Calculated properties

Within DFT-HSE06, Al2SnSe [I-42d] is found to have an average electron effective mass of 0.10 m0.